First-principles data

According to r²SCAN+rVV10, Hf5MoCo4 (P4/mmm) has a density of states within about 0.2 eV of the Fermi level of 0.571 states/eV per atom, a spin polarisation near the Fermi level of 31.53 % and a largest spin moment on one atom of 1.410 μB. According to DFT (PBEsol), YPt4Ag (F-43m) (on the lattice of CaPt4Ag) has a density of states within about 0.2 eV of the Fermi level of 0.684 states/eV per atom. At the DFT-LDA level, Lu3In5 (Cmmm) shows a density of states within about 0.2 eV of the Fermi level of 0.516 states/eV per atom. At the r2SCAN meta-GGA level, bcc W (uniaxially strained by -0.75% along [111]) shows a density of states within about 0.2 eV of the Fermi level of 0.390 states/eV per atom, a mean Fermi velocity of 8.459 10⁵ m/s, an energy relative to the unstrained cell of 1.352 meV/atom and a uniaxial stress, positive in tension of -3.501 GPa. At the r2SCAN meta-GGA level, Cu2ZnO3 (P-3m1) shows a density of states within about 0.2 eV of the Fermi level of 0.709 states/eV per atom. According to HSE06 hybrid DFT, Hf5Mn4Cu (P4/mmm) (uniaxially strained by +1.2% along [110]) has a density of states within about 0.2 eV of the Fermi level of 0.582 states/eV per atom, a spin polarisation near the Fermi level of -41.58 % and a largest spin moment on one atom of 3.421 μB. At the optB88-vdW level, TiSSe (Cm) (lattice fixed to that of VSSe) shows a density of states within about 0.2 eV of the Fermi level of 0.300 states/eV per atom. According to DFT (PBEsol), Co2NiCu (P21/m) (-3% uniaxial strain along [100]) has a density of states within about 0.2 eV of the Fermi level of 1.011 states/eV per atom, a spin polarisation near the Fermi level of -66.33 %, a largest spin moment on one atom of 1.640 μB, an energy relative to the unstrained cell of 8.059 meV/atom and a uniaxial stress, positive in tension of -8.073 GPa. At the DFT (PBEsol) level, CrCo2Ge Heusler alloy (biaxially strained by -4.5% in the (110) plane) shows a density of states within about 0.2 eV of the Fermi level of 0.617 states/eV per atom, a mean Fermi velocity of 1.858 10⁵ m/s, a spin polarisation near the Fermi level of 79.04 %, a largest spin moment on one atom of 2.040 μB, a magnetocrystalline anisotropy (positive for an easy axis) of 0.008 meV/atom and a magnetocrystalline anisotropy per volume (positive for an easy axis) of 0.118 MJ/m³. At the r2SCAN meta-GGA level, HfZr4N5 (I4/mmm) (biaxially strained by +2.4% in the (001) plane) shows a density of states within about 0.2 eV of the Fermi level of 0.336 states/eV per atom, an energy relative to the unstrained cell of 23.16 meV/atom and a mean in-plane stress, positive in tension of 12.56 GPa. At the SCAN+rVV10 level, NbRu2Ag (P4/mmm) shows a density of states within about 0.2 eV of the Fermi level of 0.760 states/eV per atom and a mean Fermi velocity of 4.037 10⁵ m/s. At the r²SCAN+rVV10 level, RePt2SSe5 (P3m1) shows a density of states within about 0.2 eV of the Fermi level of 0.282 states/eV per atom, a spin polarisation near the Fermi level of -3.55 % and a largest spin moment on one atom of 1.957 μB. According to mBEEF, Hf4Ru3Zn (P4/mmm) has a density of states within about 0.2 eV of the Fermi level of 0.232 states/eV per atom. At the MS-B86bl level, Ti3IrPd2Ge2Si (Amm2) shows a density of states within about 0.2 eV of the Fermi level of 0.718 states/eV per atom. At the r2SCAN meta-GGA level, Zr6CSn (R-3) shows a density of states within about 0.2 eV of the Fermi level of 0.839 states/eV per atom, a shear modulus (Hill average) of 52.29 GPa, a Young's modulus (Hill average) of 135.2 GPa, an elastic constant C11 of 176.3 GPa, an elastic constant C12 of 65.41 GPa and an elastic constant C13 of 75.66 GPa. According to DFT (PBEsol), Y4Zn4AlPb (P4/m) has a density of states within about 0.2 eV of the Fermi level of 0.673 states/eV per atom. At the OFR2 level, BaCoZnAl (R3m) (+4.5% biaxial strain in the (11-20) plane) shows a density of states within about 0.2 eV of the Fermi level of 0.829 states/eV per atom and a mean Fermi velocity of 3.064 10⁵ m/s. According to r²SCAN+SOC, Ca2Al3Ga5 (P2) has a density of states within about 0.2 eV of the Fermi level of 0.166 states/eV per atom and an energy relative to the C222 order of 57.45 meV/atom. According to DFT-LDA, HfTiVSe6 (P3m1) has a density of states within about 0.2 eV of the Fermi level of 0.393 states/eV per atom, a spin polarisation near the Fermi level of 39.32 % and a largest spin moment on one atom of 1.089 μB. According to DFT (PBEsol), WAl2 (P6422) (at 4 GPa) has a density of states within about 0.2 eV of the Fermi level of 0.721 states/eV per atom. At the DFT-LDA level, ScHfN (P-6m2) (P = 10 GPa) shows a density of states within about 0.2 eV of the Fermi level of 0.360 states/eV per atom. At the r2SCAN meta-GGA level, Cu2Ge (Fm-3m) shows a density of states within about 0.2 eV of the Fermi level of 0.368 states/eV per atom and a mean Fermi velocity of 10.75 10⁵ m/s. At the r²SCAN+rVV10 level, NiRuCu3 (Imm2) shows a density of states within about 0.2 eV of the Fermi level of 0.880 states/eV per atom. At the GAM level, IrAl8 (I4/mmm) shows a density of states within about 0.2 eV of the Fermi level of 0.434 states/eV per atom. According to HSE06 hybrid DFT, La3RuSn (Pm-3m) (P = 1 GPa) has a density of states within about 0.2 eV of the Fermi level of 0.377 states/eV per atom. According to WC, Fe3As (P63/mmc) (120° spin structure) has a density of states within about 0.2 eV of the Fermi level of 1.475 states/eV per atom, a largest spin moment on one atom of 1.560 μB and an energy relative to the parallel start of 157.0 meV per Fe atom. According to DFT-LDA, Cr2FeGaN (P4/mmm) (biaxially strained by -1.2% in the (001) plane) has a density of states within about 0.2 eV of the Fermi level of 0.837 states/eV per atom, a spin polarisation near the Fermi level of -9.06 %, a largest spin moment on one atom of 0.922 μB, a magnetocrystalline anisotropy (positive for an easy axis) of 0.011 meV/atom, a magnetocrystalline anisotropy per volume (positive for an easy axis) of 0.169 MJ/m³ and an orbital moment of the most magnetic element of 0.061 μB. At the DFT (PBEsol) level, LaPtIn4Ga2 (P4/mmm) (biaxially strained by -3% in the (001) plane) shows a density of states within about 0.2 eV of the Fermi level of 0.257 states/eV per atom, an energy relative to the unstrained cell of 15.67 meV/atom and a mean in-plane stress, positive in tension of -3.575 GPa. According to r²SCAN+D3(BJ), Zr3SSe3Te2 (P3m1) (-1.2% biaxial strain in the (0001) plane) has a density of states within about 0.2 eV of the Fermi level of 0.212 states/eV per atom, an energy relative to the unstrained cell of 3.181 meV/atom and a mean in-plane stress, positive in tension of -1.578 GPa. According to r2SCAN meta-GGA, WC-type ZrTe (+2.4% strain along [11-20], no Poisson relaxation) has a density of states within about 0.2 eV of the Fermi level of 0.147 states/eV per atom, an energy relative to the unstrained cell of 5.561 meV/atom and a uniaxial stress, positive in tension of 3.075 GPa. According to r2SCAN meta-GGA, ZrHf4Co (P4/mmm) has a density of states within about 0.2 eV of the Fermi level of 1.025 states/eV per atom. According to r2SCAN meta-GGA, alpha-ThSi2-type LaSi2 has a density of states within about 0.2 eV of the Fermi level of 0.434 states/eV per atom.